Simulation summary

With DFT-r2SCAN, we obtain for tetragonal yttrium oxide chloride (+3.38% shear strain between [001] and [100]) a calculated minimum direct band gap of 5.616 eV.
Calculations on ordered Hf0.5Ti0.5O2 in No. 115 (at 20 GPa) with PW91 yield a calculated minimum direct band gap of 2.491 eV.